{"formula": "tetragonal LaCuAsP", "sg": "I4/mmm", "xc": "r²SCAN", "absorptive part of the interband relative permittivity at 3 eV": 16, "absorptive part of the interband relative permittivity at 5 eV": 9.4}
{"formula": "tetragonal Sc2FePt9", "sg": "P4/mmm", "xc": "r²SCAN", "C11 [GPa]": 323, "C12 [GPa]": 179, "C13 [GPa]": 182, "C33 [GPa]": 323, "C44 [GPa]": 122, "C66 [GPa]": 117}